Q: What does r2SCAN meta-GGA give for Al$_{2}$Si$_{2}$Y (#164)?
A: The mean energy of a set of vacancies is 0.96 eV.